## CsLuO2 [#194]
DFT-r2SCAN results
remark: without LO-TO splitting
highest Γ-point phonon frequency: 484 cm-1

## Ca4Nb2Se9 [#176]
DD-RSH-CAM results
theoretical minimum direct band gap: 2.156 eV

## ordered MgSe0.5Te0.5 [#156]
DFT-PBEsol results
remark: without LO-TO splitting
highest Γ-point phonon frequency: 292 cm-1

## ScRhCu2 [I4/mmm]
MS2 results
formation enthalpy: -0.42 eV/atom

## Al2CO [#115]
MACE-MPA-0 (machine-learned potential) results
remark: without LO-TO splitting
highest Γ-point phonon frequency: 774 cm-1

## CuHfP2 [#129]
DFT-r2SCAN results
electrical resistivity at 300 K: 25.1 μΩ-cm

## ZnCd2Se3 [#156], [0001] axis strained uniaxially by -2%
PBEsol+U results
V/N: 25.9 Å^3/atom

## K2CdThTe3S [#6]
DFT-HSE06 results
remark: doubtful: it includes the strain energy of another functional's geometry
formation enthalpy: -1.24 eV/atom